DFT results

Crystal & Symmetry & Case & Theory & Remark & ΔE$_f$ [eV] \\
\hline
tetragonal ordered Y$_3$In$_{0.75}$Al$_{0.25}$ & P4/mmm, No. 123 & neutral In vacancy (V$_{\mathrm{In}}$) (site 1 of 2), 32-site supercell, all Δμ = 0 relative to the elemental phases & r2SCAN+D3(BJ) & - & 4.32 \\
Hf5S2Se6Te2 & P3m1 & neutral O interstitial, 45-atom cell, from the pure elements & HSE06+D3(BJ) & doubtful: it includes the strain energy of another functional's geometry & -2.21 \\
tetragonal ordered ZnS$_{0.75}$Te$_{0.25}$ & P$\bar{4}$m2, No. 115 & neutral Te-on-S antisite (Te$_{\mathrm{S}}$) (site 2 of 2), 32-site supercell, all Δμ = 0 relative to the elemental phases & PBEsol & - & 1.18 \\
trigonal VMnGaC & P$\bar{3}$m1, No. 164 & neutral N interstitial defect (N$_{\mathrm{i}}$), 32-site supercell, all Δμ = 0 relative to the elemental phases & HSE06 & doubtful: it includes the strain energy of another functional's geometry & 1.98 \\
trigonal CdZn$_3$S$_3$Se & P3m1, No. 156 & neutral Zn-on-Cd antisite (Zn$_{\mathrm{Cd}}$) (next to 4 S), 48-site supercell, all Δμ = 0 relative to the elemental phases & PBEsol & - & -0.50 \\
monoclinic ordered Sn$_{0.6}$Si$_{0.4}$ & Cm, No. 8 & neutral Sn vacancy (V$_{\mathrm{Sn}}$) (site 1 of 6), 30-site supercell, μ_Si at the Si-rich limit & r2SCAN & - & 1.66 \\
hexagonal TiVInC & P6$_3$mc, No. 186 & neutral interstitial Ti (Ti$_{\mathrm{i}}$), 32-site supercell, all Δμ = 0 relative to the elemental phases & r2SCAN+D3(BJ)-ATM & - & 5.63 \\
rhombohedral Mg$_3$Pd$_4$Sb & R$\bar{3}$m, No. 166 & neutral Mg vacancy (V$_{\mathrm{Mg}}$) (8-fold site), 32-site supercell, all Δμ = 0 relative to the elemental phases & PBEsol & - & 2.57 \\
tetragonal Au$_5$Ag$_4$ & I4/mmm, No. 139 & neutral interstitial Ag (Ag$_{\mathrm{i}}$), 27-site supercell, μ_Au at the Au-rich limit & HSE06 & doubtful: it includes the strain energy of another functional's geometry & 5.28 \\
rhombohedral MnO6Ti2Zn & R3 & neutral O monovacancy (site 2 of 2), 40-atom cell, from the pure elements & HSE06 & doubtful: it includes the strain energy of another functional's geometry & 5.63 \\
Hf2Cr3Al & R-3m & neutral Al vacancy, 24-atom cell, from the pure elements & PET-MAD-S 1.6 (machine-learned potential) & - & 3.77 \\
rhombohedral YRh$_4$Ga$_2$Al & R$\bar{3}$m, No. 166 & neutral Rh vacancy (V$_{\mathrm{Rh}}$) (14-fold site), 32-site supercell, all Δμ = 0 relative to the elemental phases & HSE06 & doubtful: it includes the strain energy of another functional's geometry & 2.70 \\
orthorhombic Nb$_3$WMo$_2$ & Cmmm, No. 65 & neutral Nb vacancy (V$_{\mathrm{Nb}}$) (next to 4 Nb and 4 W), 24-site supercell, all Δμ = 0 relative to the elemental phases & PET-OMat-S (machine-learned potential) & - & 3.46 \\
trigonal ScTeI & P3m1, No. 156 & neutral Te-on-I antisite (Te$_{\mathrm{I}}$), 27-site supercell, all Δμ = 0 relative to the elemental phases & vdW-DF-C09 & doubtful: it includes the strain energy of another functional's geometry & 1.87 \\
tetragonal Zr$_3$NbCu$_2$ & P4/mmm, No. 123 & neutral Nb vacancy (V$_{\mathrm{Nb}}$), 24-site supercell, all Δμ = 0 relative to the elemental phases & HSE06 & doubtful: it includes the strain energy of another functional's geometry & 1.49 \\
trigonal PdCuSn$_2$ & P$\bar{3}$m1, No. 164 & neutral Cu-on-Pd antisite (Cu$_{\mathrm{Pd}}$), 36-site supercell, all Δμ = 0 relative to the elemental phases & HSE06 & doubtful: it includes the strain energy of another functional's geometry & 1.29 \\
ZrS$_2$Br$_2$ & - & neutral S vacancy (V$_{\mathrm{S}}$) (site 1 of 2) in a sheet, 30-site supercell, all Δμ = 0 relative to the elemental phases & r2SCAN & - & 0.32 \\
monoclinic In$_6$GaP$_6$Sb & Cm, No. 8 & neutral Ga-on-In antisite (Ga$_{\mathrm{In}}$) (site 1 of 6), 42-site supercell, all Δμ = 0 relative to the elemental phases & r2SCAN & - & -0.08 \\
triclinic Ti$_2$Nb$_8$Ge$_3$Si$_3$ & P1, No. 1 & neutral H interstitial defect (H$_{\mathrm{i}}$), 32-site supercell, all Δμ = 0 relative to the elemental phases & r2SCAN & - & -0.29 \\
triclinic NiTeO$_4$ & P$\bar{1}$, No. 2 & neutral interstitial O (O$_{\mathrm{i}}$), 36-site supercell, all Δμ = 0 relative to the elemental phases & PBEsol & doubtful: it relaxed to a cell whose proportions differ from the given one's by over 8% & 2.68 \\
tetragonal Ca$_2$AgGa$_6$Sn & P$\bar{4}$m2, No. 115 & neutral Sn-on-Ga antisite (Sn$_{\mathrm{Ga}}$) (site 3 of 4), 30-site supercell, all Δμ = 0 relative to the elemental phases & PET-MAD-S 1.6 (machine-learned potential) & - & 0.76 \\
SrPd2Bi2 & P-1 & neutral Sr-on-Bi antisite (4-fold site), 30-atom cell, from the pure elements & r2SCAN & - & -0.39 \\
FePt3 & P63/mmc & neutral Pt vacancy, 24-atom cell, Pt-rich & r2SCAN+rVV10 & doubtful: it includes the strain energy of another functional's geometry & 1.66 \\
tetragonal NbW$_3$ & P4$_2$/mmc, No. 131 & neutral W-on-Nb antisite (W$_{\mathrm{Nb}}$), 32-site supercell, μ_Nb at the Nb-rich limit & PET-MAD-S 1.6 (machine-learned potential) & - & 0.14 \\